tetragonal Pd₈Ga₂Te (space group P4/mmm) | r2SCAN meta-GGA | E_form: -0.4 eV atom⁻¹
hexagonal NbS (space group P6̄m2) | r2SCAN meta-GGA (remark: with most of the surface rearranged) | crystal elongation from the Wulff construction: 1.07 | flatness of the equilibrium crystal habit: 1 | proportion of the equilibrium particle surface occupied by the dominant facet type: 59 % | weighted surface energy of the Wulff shape: 1.097 J/m^2 | formation energy of a 5 nm nanoparticle: -0.936 eV atom⁻¹ | sphericity of the Wulff shape: 0.96
Ti3Ge (space group P42/n) | r2SCAN meta-GGA | E_form: -0.5 eV atom⁻¹
rhombohedral Zr₆AlN (32̄1̄2) (space group R3̄) | RPBE | ΔE_H (RPBE): -0.841 eV
hexagonal DyMn₆Sn₆ (space group P6/mmm) | r2SCAN meta-GGA | volume: 19 Å³/atom
orthorhombic SrZn₂O₃ (space group Cmc2₁) | HSEsol | volume: 14 Å³/atom
Cs4AuCl3 (space group P4/mmm) | evGW0 | theoretical band-gap energy: 4.5 eV
K2NiF4-type Ca₂GeO₄ (space group I4/mmm) | HSE06 hybrid DFT | theoretical band-gap energy: 5.1 eV
monoclinic Ag₁₆Hg₇NiSn₈Se₈S₂₄ (space group Cm) | r2SCAN+rVV10 | volume: 25 Å³/atom
monoclinic Y₂Mo₄O₁₅ (space group P2₁/c) | r2SCAN meta-GGA | ρ: 3.98 g/cm³ | E_hull (compound itself excluded from the hull): -3 meV per atom | E_coh: 6.10 eV atom⁻¹
monoclinic Ag₂HgGeSe₂S₂ (110) (space group C2) | r2SCAN+rVV10 | surface energy: 0.4 J/m^2
hexagonal KPt₃Ga₂ (303̄1) (space group P6/mmm) | r2SCAN meta-GGA | surface energy: 1.1 J/m^2
orthorhombic Er₂B₄C (space group Immm) | r2SCAN meta-GGA | E_form: -0.7 eV atom⁻¹
trigonal Mg₂In₂Se₅ (space group P3̄m1) | HSE06+D3 | theoretical min. direct gap: 1.60 eV | theoretical band gap with SOC: 1.46 eV | ρ: 5.07 g/cm³ | E_hull (compound itself excluded from the hull): 10 meV per atom
orthorhombic Ba₃HgIn (space group Cmcm) | r2SCAN+rVV10 | crystal elongation from the Wulff construction: 1.01 | flatness of the equilibrium crystal habit: 1.7 | proportion of the equilibrium particle surface occupied by the dominant facet type: 38 % | weighted surface energy of the Wulff shape: 0.45 J/m^2 | formation energy of a 5 nm nanoparticle: -0.327 eV atom⁻¹ | sphericity of the Wulff shape: 0.87
cubic VC | r2SCAN meta-GGA | ρ: 5.87 g/cm³ | E_coh: 6.68 eV atom⁻¹ | DOS(E_F): 0.537 per eV per atom; vs expt.: density 5.77 g/cm³ (face-centred cubic), cohesive energy 6.865 eV per atom (NaCl-type)
orthorhombic La₅RuPb₂ (010) (space group Pbam) | r2SCAN+rVV10 | workfunction: 3.0 eV
trirutile Bi₂MgO₆ | r2SCAN meta-GGA | ρ: 7.81 g/cm³ | E_hull (compound itself excluded from the hull): 14 meV per atom | E_coh: 3.98 eV atom⁻¹
monoclinic K₃GaSe₃ (space group P2₁/c) | r2SCAN+rVV10 | modulus of rigidity: 7 GPa | Young's modulus E: 18 GPa
tetragonal NaZnAs (space group P4/nmm) | r2SCAN+rVV10 | energy separation to the next conduction band at the CBM: 0.13 eV | minimum splitting between the top two valence bands near the VBM: 0.00 eV | m_h* along the lightest direction: 0.26 mₑ | effective hole mass m_h* along the direction of largest mass: 1.88 mₑ | splitting between the spin-up and spin-down valence band maxima: 0.00 eV | separation ΔE between the top valence band and the next lower band at the hole band edge: 0.00 eV
A15 Nb₃Ge (100) (space group Pm3̄n) | r2SCAN meta-GGA | surface energy: 2.2 J/m^2
TiNiSi-type TiPtGe, no spin | r2SCAN meta-GGA | volume: 16 Å³/atom
monoclinic YSb₃S₆ (space group P2₁/m) | a fit to the RPA's screening (on r2SCAN's bands) | range-separation parameter μ: 1.24 Å⁻¹
palmierite-type Sr₃V₂O₈, neutral vanadium vacancy (Vac_V) | r2SCAN meta-GGA | change in net spin moment caused by a single vacancy: 1 μB
anatase-type ZrO2 (space group I41/amd), (100) surface | r2SCAN meta-GGA | surface energy: 1.1 J/m^2; vs expt.: ZrO2 (monoclinic, P21/c): mean surface energy 3.4 J/m² (surface enthalpy, anhydrous surface, averaged over facets, calorimetry on nanoparticles)
orthorhombic BaYCuTe₃ (space group Cmcm) | r2SCAN+rVV10 | ρ: 6.01 g/cm³ | E_hull (compound itself excluded from the hull): -33 meV per atom | E_coh: 4.50 eV atom⁻¹
rhombohedral GdBiSe₃ (space group R3m) | r2SCAN+rVV10 (remark: the magnetic order is undecided) | net magnetic moment μ: 1.4 μ_B/atom
tetragonal BaZnAsF (space group P4/nmm) | r2SCAN+rVV10 | modulus of rigidity: 33 GPa | Young's modulus E: 83 GPa
α-Zr(SO₄)₂ | G₀W₀@r2SCAN (with r2SCAN's spin-orbit coupling added) | theoretical direct bandgap E_g,dir (G0W0 with SOC): 6.70 eV | theoretical difference between the direct and fundamental band gaps (G0W0+SOC): 0.02 eV
monoclinic Hf₂ZrC₂ (101̄) (space group C2/m) | r2SCAN meta-GGA | workfunction: 3.5 eV
Tl₂Pt₂O₇ pyrochlore | derived from a search for surface states (r2SCAN) (remark: may differ on a face or cut of like energy; a learned potential puts a cut that couldn't be used 0.16 J/m² lower) | surface band gap as a percentage of the bulk gap at the semi-local level: 11 %
tetragonal ScAl₂Ge (space group I4/mmm) | r2SCAN meta-GGA | mean linear thermal expansion coefficient at 300 K within the full quasi-harmonic approximation (r2SCAN): 15.6 ppm/K | r²SCAN fraction of the positive part of CTE(300 K) compensated by modes with γ_i < 0: 0.00 %